Simulation summary

Compound  Space group  Functional  Result
tetragonal La₇GeBi₂N₂  No. 139  r²SCAN+rVV10  bare plasma frequency ω_pl 3.14 eV; rms Fermi velocity ⟨v_F²⟩^(1/2) 3.70 ×10⁵ m/s; bulk resistivity × electron mean free path 19.9 ×10⁻¹⁶ Ω m²; lowest plasma frequency ω_p 1.48 eV; largest intraband plasma frequency 3.70 eV; ρλ product along the best axis 14.6 ×10⁻¹⁶ Ω m²
orthorhombic RhMgSc₂  No. 71  r²SCAN  bare plasma frequency ω_pl 3.22 eV; rms Fermi velocity ⟨v_F²⟩^(1/2) 4.09 ×10⁵ m/s; bulk resistivity × electron mean free path 21.1 ×10⁻¹⁶ Ω m²; lowest plasma frequency ω_p 2.92 eV; largest intraband plasma frequency 3.39 eV; ρλ product along the best axis 17.9 ×10⁻¹⁶ Ω m²
orthorhombic Pt₂BaB  No. 46  r²SCAN  bare plasma frequency ω_pl 3.16 eV; rms Fermi velocity ⟨v_F²⟩^(1/2) 4.22 ×10⁵ m/s; bulk resistivity × electron mean free path 21.6 ×10⁻¹⁶ Ω m²; lowest plasma frequency ω_p 2.46 eV; largest intraband plasma frequency 3.77 eV; ρλ product along the best axis 15.9 ×10⁻¹⁶ Ω m²
cubic Rh₄Sr₃Sb₄  No. 217  r²SCAN  bare plasma frequency ω_pl 2.00 eV; rms Fermi velocity ⟨v_F²⟩^(1/2) 3.04 ×10⁵ m/s; bulk resistivity × electron mean free path 41.0 ×10⁻¹⁶ Ω m²; degree of transport spin polarisation 95 %